Simulation summary

[PBEsol] CoMn (10-10) surface in No. 166, 5.6 Å slab (remark: doubtful): surface energy = 3.56 J/m²